Computed values

Within DFT-r2SCAN, hexagonal Mn₄GaC₂As in P6̄m2 (at 4.5 GPa) is found to have a magnetization M of 1.1 μB per atom.
rhombohedral CoCu₆ in R3̄m was studied in DFT (LDA), where its magnetization M equals 0.2 μB per atom.
FePt3Ni12 in P4/mmm (at 6 GPa) was studied in DFT-r2SCAN, where its magnetization M equals 0.8 μB per atom.
Within DFT-PBEsol, tetragonal Hf₂FeAl in P4/mmm (spins 120° spiral) (remark: doubtful) is found to have a magnetization M of 0.0 μB per atom.
Within DFT-PBEsol, 2H delafossite cuprous chromite (spins up-up-down-down) is found to have a magnetization M of 0.0 μB per atom.
Within DFT (LDA), Co5Ni in Cmmm is found to have a magnetization M of 1.4 μB per atom.
Within DFT-HSE06, Ti8Co7Ir in I4/mmm (at 4 GPa) is found to have a magnetization M of 0.4 μB per atom.
Within DFT-r2SCAN, LiLa2RuO6 in C2/m (-1.2% biaxial strain in the (001) plane) is found to have a magnetization M of 0.3 μB per atom.
Within DFT-r2SCAN, monoclinic ZrTiVTe₆ in Cm (remark: not the ground state) is found to have a magnetization M of 0.2 μB per atom.
Within DFT-PBEsol, rhombohedral Eu₃SnZnTe₅ in R3m (at 2 GPa) is found to have a magnetization M of 2.1 μB per atom.
orthorhombic GdCu₂ in Imma (+3% biaxial strain in the (001) plane, other dimensions held) was studied in HSEsol, where its magnetization M equals 2.5 μB per atom.
Within rMS-RPBEl, tetragonal Co₄PtNi₄ in I4/mmm is found to have a magnetization M of 1.2 μB per atom.
rhombohedral BaCoC₂O₆ in R3̄m (spins alternating (10-10) planes) was studied in DFT-PBEsol, where its magnetization M equals 0.0 μB per atom.
Within AM05+SOC, Mo2CrRhN in P4/mmm is found to have a magnetization M of 0.1 μB per atom.
Co2Cu5Al in R-3m (+1.5% uniaxial strain along [0001], other dimensions held) was studied in DFT-PBEsol, where its magnetization M equals 0.4 μB per atom.
trigonal Fe₃Co₂ in P3̄m1 (-4.5% biaxial strain in the (0001) plane) was studied in DFT (LDA), where its magnetization M equals 2.1 μB per atom.
MnIn2S2Se2 in C2 (spins 120° spiral) was studied in DFT-PBEsol, where its magnetization M equals 0.0 μB per atom.
Within DFT-PBEsol, cubic V₆GeGa in Pm3̄ (at 6 GPa) is found to have a magnetization M of 0.1 μB per atom.
Within DFT-PBEsol, trigonal Co₃CuIn₂ in P3m1 is found to have a magnetization M of 0.7 μB per atom.
Within AM05, orthorhombic CaMn₂O₅ in Pmmn is found to have a magnetization M of 0.0 μB per atom.
Within PBEsol+SOC, tetragonal V₂FeGaN in P4/mmm is found to have a magnetization M of 0.3 μB per atom.
Within DFT-PBEsol, orthorhombic Co₂InAg₃Ru₄ in Amm2 is found to have a magnetization M of 0.2 μB per atom.
Within DFT-HSE06, Fe3As2O8 in P-1 (-1% biaxial strain in the (001) plane) is found to have a magnetization M of 0.9 μB per atom.
Within r2SCAN+SOC, FeIr6Cu in P4/mmm (-3.6% uniaxial strain along [110]) is found to have a magnetization M of 0.5 μB per atom.